{"formula": "BiSbTe3", "sg": "P2/m", "case": "vanadium (V, which isn't a vacancy) on Bi's site, an ordered alloy", "xc": "r2SCAN+rVV10 with HSE06 band edges", "remark": "an unsure finite-size correction; spin-orbit coupling matters here, and is left out; less sure for a partly filled d or f shell; this method missed its lab check", "charge-state transition level (0/-1) referenced to the VBM [eV]": 0.11, "charge-state transition level (0/-1) under the CBM [eV]": 0.50}
{"formula": "2H-MoSe2", "sg": "P63/mmc, No. 194", "case": "gadolinium substituting for molybdenum", "xc": "DD-RSH-CAM", "remark": "the carriers may be the host's own; this method missed its lab check; 4f levels left out", "charge-state transition level (0/-1) referenced to the VBM [eV]": 0.30, "charge-state transition level (0/-1) under the CBM [eV]": 1.09, "charge-state transition level (-1/-2) referenced to the VBM [eV]": 0.73, "charge-state transition level (-1/-2) under the CBM [eV]": 0.65}
{"formula": "C-type Y2O3", "case": "zinc substituting for yttrium, on the Y site with 6 O neighbours at a mean 2.28 Å, net spin 2 μB at charge +1 and 1 μB at charge 0", "xc": "hybrid DFT (HSE06)", "remark": "the same atoms are lower as another defect", "charge-state transition level (+1/0) referenced to the VBM [eV]": 0.82, "charge-state transition level (+1/0) under the CBM [eV]": 4.84}
{"formula": "4H-SiC", "sg": "P63mc, No. 186", "case": "complex of scandium substituting for silicon and fluorine substituting for carbon, in its lowest form at each charge", "xc": "DD-r2SCAN", "remark": "not checked against measurements", "charge-state transition level (+2/+1) referenced to the VBM [eV]": 1.51, "dε(+2/+1)/dP, referenced to the VBM [meV/GPa]": 2, "pressure coefficient of EC − ε(+2/+1) [meV/GPa]": 1}
{"formula": "As_Ga defect in a free-standing GaSe monolayer", "xc": "rev-vdW-DF2", "remark": "an unsure charge correction; such values missed their lab check", "charge-state transition level (-1/-2) referenced to the VBM [eV]": 2.39, "charge-state transition level (-1/-2) under the CBM [eV]": -0.53, "vacuum-referenced (-1/-2) charge transition level [eV]": -3.63}
{"formula": "Bi atom inserted into amorphous La2O3", "case": "mean over cells' lowest sites", "xc": "PBEsol on r2SCAN geometries", "remark": "not checked against measurements; a learned potential made the glass; this method may prefer other sites; charge or spin leaves the guest in some cells; a charge between them is left out, as it didn't stay on the guest", "charge-state transition level (+5/+3) referenced to the VBM [eV]": 0.10}
{"formula": "ScAl7N8", "sg": "Cm", "case": "K on Al's site, an ordered alloy, on the 2a site with 4 N neighbours at a mean 1.91 Å", "xc": "hybrid DFT (HSE06)", "remark": "the host's gap may be too narrow", "charge-state transition level (+2/+1) referenced to the VBM [eV]": 0.43, "charge-state transition level (+2/+1) under the CBM [eV]": 4.92, "charge-state transition level (+1/0) referenced to the VBM [eV]": 1.07, "charge-state transition level (+1/0) under the CBM [eV]": 4.27}
{"formula": "alpha-Al2O3", "sg": "R-3c", "case": "Cl on O's site next to Zr on Al's site, in its lowest form at each charge", "xc": "DD-r2SCAN", "remark": "the pair may not be bound; not checked against measurements", "charge-state transition level (+2/+1) referenced to the VBM [eV]": 6.52, "dε(+2/+1)/dP, referenced to the VBM [meV/GPa]": 8, "pressure coefficient of EC − ε(+2/+1) [meV/GPa]": 42}
{"formula": "cubic ZnS", "case": "zinc vacancy, net spin 0 μB at charge 0 and 1 μB at charge -1", "xc": "hybrid DFT (HSE06)", "remark": "one charge is never the lowest (negative U)", "charge-state transition level (0/-1) referenced to the VBM [eV]": 1.01, "charge-state transition level (0/-1) under the CBM [eV]": 2.37}
{"formula": "monoclinic ZrO2", "sg": "P21/c", "case": "Ge on Zr's site next to Si on Zr's site, in its lowest form at each charge", "xc": "DD-r2SCAN", "remark": "not checked against measurements", "charge-state transition level (+1/0) referenced to the VBM [eV]": 1.22, "dε(+1/0)/dP, referenced to the VBM [meV/GPa]": 10, "pressure coefficient of EC − ε(+1/0) [meV/GPa]": -8}
{"formula": "MgZnO2", "sg": "Pmc21, No. 26", "case": "rhodium substituting for magnesium, an ordered alloy", "xc": "r2SCAN with HSE06 band edges", "remark": "less sure for a partly filled d or f shell; an unsure finite-size correction; the host's gap may be too narrow", "charge-state transition level (+3/+2) referenced to the VBM [eV]": 0.59, "charge-state transition level (+3/+2) under the CBM [eV]": 3.27}
{"formula": "Ge4SeS3", "sg": "P-1, No. 2", "case": "interstitial tantalum, an ordered alloy", "xc": "DD-RSH-CAM", "remark": "a lower state may be missing; spin-orbit coupling matters here, and is left out; less sure for a partly filled d or f shell; a charge may not be stable; this method missed its lab check", "charge-state transition level (+4/+3) referenced to the VBM [eV]": 0.29, "charge-state transition level (+4/+3) under the CBM [eV]": 1.29}
{"formula": "extra Be atom in porous organosilicate glass (SiCOH) with two methyl groups to three Si", "case": "mean over cells' lowest sites", "xc": "DFT (r2SCAN)", "remark": "not checked against measurements; the glass is a bond-switching model", "charge-state transition level (+2/0) referenced to the VBM [eV]": 2.40}
{"formula": "GaAl7N8", "sg": "Cm, No. 8", "case": "lead substituting for gallium, an ordered alloy", "xc": "hybrid DFT (HSE06)", "remark": "spin-orbit coupling matters here, and is left out; a charge may not be stable; the host's gap may be too narrow; this method missed its lab check", "charge-state transition level (+1/0) referenced to the VBM [eV]": 3.48, "charge-state transition level (+1/0) under the CBM [eV]": 1.75, "charge-state transition level (0/-1) referenced to the VBM [eV]": 3.65, "charge-state transition level (0/-1) under the CBM [eV]": 1.58}
{"formula": "free-standing single layer of 1T-ZrS2 with one adsorbed palladium atom", "xc": "r2SCAN+rVV10 with spin–orbit coupling", "remark": "such values missed their lab check", "charge-state transition level (+1/0) referenced to the VBM [eV]": 0.01, "charge-state transition level (+1/0) under the CBM [eV]": 1.48, "vacuum-referenced (+1/0) charge transition level [eV]": -6.75}
{"formula": "substitutional Te on the S sublattice next to an adjacent V_S in the same S sublayer of unsupported monolayer 2H-MoS2", "xc": "dielectric-dependent range-separated hybrid r2SCAN", "remark": "such values missed their lab check", "charge-state transition level (0/-1) referenced to the VBM [eV]": 2.04, "charge-state transition level (0/-1) under the CBM [eV]": 0.72, "vacuum-referenced (0/-1) charge transition level [eV]": -4.62}